Simulation summary

Crystal & Symmetry & Case & Functional & Remark & Surface energy [J/m²] & experimental value \\
\hline
orthorhombic PtNiSi₂ (platinum nickel silicide) & #31 & (010) slab, 5.4-Å-thick slab & r2SCAN & - & 1.92 & - \\
rhombohedral Ni-Pt compound NiPt & #166 & (101̄0) slab, 4.6-Å-thick slab & PBEsol & - & 2.28 & - \\
rhombohedral InAlSbBi & #160 & (112̄0) slab, 4.6-Å-thick slab & PBE & - & 0.31 & - \\
LaCuO3 & R-3c & (11-20) surface, 5.5 Å film & LDA & doubtful: it includes the strain energy of another functional's geometry & 1.20 & - \\
PdSe2 & Pa-3 & (111) surface, 3.7 Å film & r2SCAN & doubtful: it includes the strain energy of another functional's geometry & 0.53 & - \\
tetragonal Ta-Co compound Ta₂Co & #140 & (101) slab, 5.8-Å-thick slab & PBE & - & 2.80 & - \\
tetragonal ZrCuSi₂ (zirconium copper silicide) & #129 & (100) slab, 7.3-Å-thick slab & AM05 & doubtful: it includes the strain energy of another functional's geometry & 2.24 & - \\
rhombohedral Sn₄C₃Ge & #160 & (112̄0) slab, 5.7-Å-thick slab & PBE & - & 0.34 & - \\
tetragonal scheelite BiVO₄ & - & (001) slab, 11.6-Å-thick slab & PET-MAD-S 1.6+D3(BJ) (machine-learned potential) & - & 0.61 & - \\
MoAlB MAB phase & - & (001) slab, 7.7-Å-thick slab & WC & doubtful: it includes the strain energy of another functional's geometry & 3.00 & - \\
ScCuSi & P-62m & (10-10) surface, 21.9 Å film & r2SCAN & doubtful: it includes the strain energy of another functional's geometry & 1.93 & - \\
NaGaSe2 & I4/mcm & (101) surface, 4.9 Å film & PBE & - & 0.14 & - \\
wurtzite BN & - & (112̄0) slab, 5.1-Å-thick slab & PET-OMAD-S (machine-learned potential) & - & 2.41 & - \\
rutile-type SiO₂ & - & (110) slab, 15.0-Å-thick slab & PBE & - & 1.07 & SiO2 (amorphous): mean surface energy 0.259 J/m² (296 K, surface in air, HF solution calorimetry) \\
In2PSb & R-3m & (11-20) surface, 4.0 Å film & PBE+D4 & doubtful: it includes the strain energy of another functional's geometry & 0.62 & - \\
tetragonal Ga-Al compound GaAl₂ & #139 & (001) slab, 11.7-Å-thick slab & LDA & doubtful: it includes the strain energy of another functional's geometry & 1.17 & - \\